Computed values

Formula & System & Theory & d$_{min}$(Si_ads-N_surf) [Å] \\
\hline
SiH3(NMe2) adsorbed on bare TiN(100) & coverage 0.86 per nm², intact & rev-vdW-DF2 & 1.76 \\